At the r2SCAN+rVV10 level, a short-circuited TiC(001)/KNbO3(001)/TiC(001) heterostructure with KNbO3 in the tetragonal P4mm phase (16 cation planes thick, ending in NbO2 below and KO above, rock-salt TiC strained to fit the film, abrupt single-domain model, polarized toward the top interface, planes counted from the interface that the polarization points away from) (remark: not checked against measurements; the electrode is strained by up to 8.1%) shows an electronic density of states D(EF) in cation layer 7 of 0.029 per eV per cation, an electronic density of states D(EF) in cation layer 8 of 0.00099 per eV per cation, an electronic density of states D(EF) in cation layer 9 of 0.11 per eV per cation, an electronic density of states D(EF) in cation layer 10 of 0.0029 per eV per cation, an electronic density of states D(EF) in cation layer 11 of 0.28 per eV per cation and an electronic density of states D(EF) in cation layer 12 of 0.0056 per eV per cation. According to r2SCAN+rVV10, a shorted capacitor of wurtzite AlN (0001) between Ti(0001) electrodes (8 cation planes thick, hcp Ti strained to fit the film, single domain, planes counted from the interface that the polarization points away from) (remark: not checked against measurements; the electrode is strained by up to 5.9%; an interface reacted) has an electronic density of states D(EF) in cation layer 7 of 0.041 per eV per cation and an electronic density of states D(EF) in cation layer 8 of 0.094 per eV per cation. According to r2SCAN+rVV10, the Mo/o-Hf0.5Zr0.5O2/Mo stack in short circuit ((001)-oriented Pca2_1 film, (110)-oriented metal) (8 cation planes thick, ordered alloy, bcc Mo strained to fit the film, abrupt single-domain model, polarization counted from cubic fluorite, with 1/2 N added for each outermost cation at its top interface, polarized away from the top interface, planes counted from the interface that the polarization points away from) (remark: not checked against measurements) has an electronic density of states D(EF) in cation layer 7 of 0.0089 per eV per cation and an electronic density of states D(EF) in cation layer 8 of 0.17 per eV per cation. According to r2SCAN+rVV10, the short-circuited VN(111)/wz-AlN(0001)/VN(111) heterostructure with each electrode terminated by its V plane (8-cation-layer film, NaCl-type VN coherently strained to it, single domain, atomically abrupt interfaces, polarization pointing from layer 1 to the last layer) (remark: not checked against measurements; the electrode is strained by up to 5.6%; an electrode reconstructed) has an electronic density of states D(EF) in cation layer 7 of 0.0039 per eV per cation and an electronic density of states D(EF) in cation layer 8 of 0.023 per eV per cation. At the r2SCAN+rVV10 level, a wurtzite GaN(0001) thin-film capacitor with its top and bottom Ni(111) electrodes shorted together (8-cation-layer monodomain film, abrupt interfaces, face-centered cubic nickel strained to match, polarization pointing from the first layer to the last) (remark: not checked against measurements) shows an electronic density of states D(EF) in cation layer 7 of 0.018 per eV per cation and an electronic density of states D(EF) in cation layer 8 of 0.046 per eV per cation. At the r2SCAN+rVV10 level, a shorted FeCAP made of (001)-oriented Pca21 Hf0.5Zr0.5O2 and (111)-oriented, titanium-terminated TiN electrodes (8 cation planes thick, ordered alloy, rock-salt TiN strained to fit the film, abrupt single-domain model, polarization counted from cubic fluorite, with 1 O removed for each outermost cation at its top interface, polarized toward the top interface, planes counted from the interface that the polarization points away from) (remark: not checked against measurements) shows an electronic density of states D(EF) in cation layer 7 of 0.20 per eV per cation and an electronic density of states D(EF) in cation layer 8 of 0.56 per eV per cation. According to r2SCAN+rVV10, FE Hf0.5Zr0.5O2 (orthorhombic, Pca21, (001) orientation) contacted on both sides by TaN(001) electrodes shorted together (8 cation planes thick, ordered alloy, rock-salt TaN strained to fit the film, abrupt single-domain model, polarization counted from cubic fluorite, planes counted from the interface that the polarization points away from) (remark: not checked against measurements; the electrode is strained by up to 6.9%) has an electronic density of states D(EF) in cation layer 7 of 0.022 per eV per cation and an electronic density of states D(EF) in cation layer 8 of 0.10 per eV per cation. According to r2SCAN+rVV10, the short-circuited Pt/PbTiO3/Pt heterostructure (tetragonal P4mm film, all layers (001)-oriented) (17 cation planes thick, ending in PbO, fcc Pt strained to fit the film, abrupt single-domain model, with Ca in place of all the outermost cations at its top interface, polarized away from the top interface, planes counted from the interface that the polarization points away from) (remark: not checked against measurements) has an electronic density of states D(EF) in cation layer 7 of 1.3e-06 per eV per cation, an electronic density of states D(EF) in cation layer 8 of 1.5e-06 per eV per cation, an electronic density of states D(EF) in cation layer 9 of 4.3e-07 per eV per cation, an electronic density of states D(EF) in cation layer 10 of 1.4e-06 per eV per cation, an electronic density of states D(EF) in cation layer 11 of 3.8e-06 per eV per cation and an electronic density of states D(EF) in cation layer 12 of 2.1e-05 per eV per cation. According to r2SCAN+rVV10, the Pt/o-Hf0.5Zr0.5O2/Pt stack in short circuit ((001)-oriented Pca2_1 film, (110)-oriented metal) (8 cation planes thick, ordered alloy, fcc Pt strained to fit the film, abrupt single-domain model, polarization counted from cubic fluorite, polarized from bottom to top, with one O vacancy in the outermost layer at the top interface, one per 79 Å², neutral cell, planes counted from the interface that the polarization points away from) (remark: not checked against measurements; the electrode is strained by up to 5.7%; an electrode reconstructed) has an electronic density of states D(EF) in cation layer 7 of 0.0029 per eV per cation and an electronic density of states D(EF) in cation layer 8 of 0.045 per eV per cation. According to r2SCAN+rVV10, an MFM capacitor at 0 V (ferroelectric: Pca21 Hf0.5Zr0.5O2 (001), both electrodes: Si-terminated MoSi2 (001)) (8 cation planes thick, ordered alloy, tetragonal MoSi2 strained to fit the film, abrupt single-domain model, polarization counted from cubic fluorite, planes counted from the interface that the polarization points away from) (remark: not checked against measurements) has an electronic density of states D(EF) in cation layer 7 of 0.0087 per eV per cation and an electronic density of states D(EF) in cation layer 8 of 0.11 per eV per cation. At the r2SCAN+rVV10 level, a P4mm BaTiO3(001) ferroelectric capacitor with SrO-terminated SrRuO3(001) top and bottom electrodes in short circuit (17 cation planes thick, ending in TiO2, cubic perovskite SrRuO3 strained to fit the film, abrupt single-domain model, with Hf in place of all the outermost cations at its top interface, polarized away from the top interface, planes counted from the interface that the polarization points away from) (remark: not checked against measurements) shows an electronic density of states D(EF) in cation layer 7 of 1.9e-06 per eV per cation, an electronic density of states D(EF) in cation layer 8 of 3.4e-08 per eV per cation, an electronic density of states D(EF) in cation layer 9 of 1.9e-06 per eV per cation, an electronic density of states D(EF) in cation layer 10 of 1.2e-07 per eV per cation, an electronic density of states D(EF) in cation layer 11 of 2.1e-05 per eV per cation and an electronic density of states D(EF) in cation layer 12 of 1.8e-06 per eV per cation. At the r2SCAN+rVV10 level, a P4mm PbTiO3(001) ferroelectric capacitor with SrO-terminated SrRuO3(001) top and bottom electrodes in short circuit (17 cation planes thick, ending in TiO2, cubic perovskite SrRuO3 strained to fit the film, abrupt single-domain model, with Zr in place of all the outermost cations at its top interface, polarized toward the top interface, planes counted from the interface that the polarization points away from) (remark: not checked against measurements) shows an electronic density of states D(EF) in cation layer 7 of 7.9e-07 per eV per cation, an electronic density of states D(EF) in cation layer 8 of 4e-07 per eV per cation, an electronic density of states D(EF) in cation layer 9 of 1.5e-07 per eV per cation, an electronic density of states D(EF) in cation layer 10 of 4.5e-08 per eV per cation, an electronic density of states D(EF) in cation layer 11 of 8.8e-07 per eV per cation and an electronic density of states D(EF) in cation layer 12 of 1.7e-07 per eV per cation. At the r2SCAN+rVV10 level, the W/o-Hf0.5Zr0.5O2/W stack in short circuit ((001)-oriented Pca2_1 film, (110)-oriented metal) (8 cation planes thick, ordered alloy, bcc W strained to fit the film, abrupt single-domain model, polarization counted from cubic fluorite, with 1/2 O removed and 1/2 N added for each outermost cation at its top interface, polarized away from the top interface, planes counted from the interface that the polarization points away from) (remark: not checked against measurements) shows an electronic density of states D(EF) in cation layer 7 of 0.0085 per eV per cation and an electronic density of states D(EF) in cation layer 8 of 0.22 per eV per cation. At the r2SCAN+rVV10 level, the short-circuited NbN(111)/wz-Al0.67Sc0.33N(0001)/NbN(111) heterostructure with each electrode terminated by its N plane (thickness 8 cation layers, zigzag-chain ordering of the minority cation, B1-NbN strained to the film's in-plane lattice, single domain, abrupt interfaces, P pointing from the first layer to the last) (remark: not checked against measurements; the electrode is strained by up to 5.0%; an electrode reconstructed) shows an electronic density of states D(EF) in cation layer 7 of 0.00095 per eV per cation and an electronic density of states D(EF) in cation layer 8 of 0.0098 per eV per cation. At the r2SCAN+rVV10 level, the short-circuited TiN(111)/wz-Al0.67Sc0.33N(0001)/TiN(111) heterostructure with each electrode terminated by its Ti plane (8 cation planes thick, ordered alloy with zigzag chains of the rarer cation, rock-salt TiN strained to fit the film, abrupt single-domain model, with 1/3 N removed for each outermost cation at its top interface, polarized away from the top interface, planes counted from the interface that the polarization points away from) (remark: not checked against measurements; the electrode is strained by up to 5.6%) shows an electronic density of states D(EF) in cation layer 7 of 0.0071 per eV per cation and an electronic density of states D(EF) in cation layer 8 of 0.022 per eV per cation. According to r2SCAN+rVV10, a capacitor stack at 0 V (film: wurtzite Al0.67Sc0.33N (0001), both electrodes: B-terminated ZrB2 (0001)) (8 cation planes thick, ordered alloy with zigzag chains of the rarer cation, AlB2-type ZrB2 strained to fit the film, abrupt single-domain model, planes counted from the interface that the polarization points away from) (remark: not checked against measurements) has an electronic density of states D(EF) in cation layer 7 of 0.0021 per eV per cation and an electronic density of states D(EF) in cation layer 8 of 0.014 per eV per cation.